At the DFT (PBEsol) level, Fe3CoB4 [Amm2, orthorhombic] shows a D(E) averaged from about 0.4 eV below to about 0.4 eV above E_F of 0.753 states/eV per atom, a spin polarization P close to the Fermi level of -42.01 % and a maximum local spin moment of 0.999 μ_B.

At the revTPSS level, a neutral Cu interstitial in NbSi2C3 [I-4m2] (30-atom cell) shows a D(E) averaged from about 0.4 eV below to about 0.4 eV above E_F of 0.342 states/eV per atom.

At the DFT (PBE) level, TaNbW2C4 [P3m1] shows a D(E) averaged from about 0.4 eV below to about 0.4 eV above E_F of 0.345 states/eV per atom.

At the DFT (PBEsol) level, a Si(Al) center in Ag2Cu2Al [R3m, rhombohedral] (25% Si) shows a D(E) averaged from about 0.4 eV below to about 0.4 eV above E_F of 0.289 states/eV per atom.

According to DFT (r2SCAN), a neutral H interstitial in FeB-type TiSi [Pnma] (32-atom cell) has a D(E) averaged from about 0.4 eV below to about 0.4 eV above E_F of 0.365 states/eV per atom.

According to DFT (PBEsol), Sc substituting for Hf (6-fold site) in Hf3Ge2 [P4/mbm] (1 in 18) has a D(E) averaged from about 0.4 eV below to about 0.4 eV above E_F of 0.643 states/eV per atom.

According to LDA (VWN), a Bi(Nb) center in NbCrN [P4/nmm, tetragonal] (25% Bi) has a D(E) averaged from about 0.4 eV below to about 0.4 eV above E_F of 0.521 states/eV per atom.

At the DFT (PBE) level, Cu [Fm-3m] shows a D(E) averaged from about 0.4 eV below to about 0.4 eV above E_F of 0.334 states/eV per atom, a Hill-averaged shear modulus G_H of 51.38 GPa, a Hill-averaged Young's modulus of 137.3 GPa, an elastic constant C11 of 176.2 GPa, an elastic constant C12 of 121.3 GPa and an elastic constant C44 of 78.09 GPa. In the lab, it shows a shear modulus of 46 GPa (fcc), a Young's modulus of 117 GPa (bulk material), a C11 of 168 GPa (fcc, single crystal, 298 K), a C12 of 121 GPa (fcc, single crystal) and a C44 of 75 GPa (single crystal, 300 K).

At the DFT (PBEsol) level, a Cd(Ag) center (site 4 of 4) in Ag6AlSn [Pmm2, orthorhombic] (1 in 24) shows a D(E) averaged from about 0.4 eV below to about 0.4 eV above E_F of 0.282 states/eV per atom.

At the DFT (PBE) level, a Sc(Ti) center in TiPtSe4 [P-3m1, trigonal] (1 in 4) shows a D(E) averaged from about 0.4 eV below to about 0.4 eV above E_F of 0.230 states/eV per atom.

According to DFT (PBEsol), CoNiAl2 [P2/m, monoclinic] has a D(E) averaged from about 0.4 eV below to about 0.4 eV above E_F of 0.736 states/eV per atom, a spin polarization P close to the Fermi level of -26.84 % and a maximum local spin moment of 0.596 μ_B.

According to DFT (PBEsol), a Ga(Si) center in HgSiN2 [R3m, rhombohedral] (1 in 7) (remark: doubtful: the average over energy may be far from the value at the Fermi level itself, and can even change the other way) has a D(E) averaged from about 0.4 eV below to about 0.4 eV above E_F of 0.192 states/eV per atom.

At the DFT (PBE) level, FeNiN [P4/mmm, tetragonal] shows a D(E) averaged from about 0.4 eV below to about 0.4 eV above E_F of 0.890 states/eV per atom, a spin polarization P close to the Fermi level of -29.61 % and a maximum local spin moment of 2.245 μ_B.

According to rSCAN, Hf4Nb2CN5 [P-3m1] has a D(E) averaged from about 0.4 eV below to about 0.4 eV above E_F of 0.223 states/eV per atom.

At the DFT (PBE) level, ordered InP0.5Sb0.5 [R3m, rhombohedral] shows a D(E) averaged from about 0.4 eV below to about 0.4 eV above E_F of 0.058 states/eV per atom.

At the DFT (PBEsol) level, a V(C)^× center (next to 5 Hf and 1 Zr) in ordered Hf0.5Zr0.5C [P4/nmm, tetragonal] (32-atom cell) shows a D(E) averaged from about 0.4 eV below to about 0.4 eV above E_F of 0.198 states/eV per atom.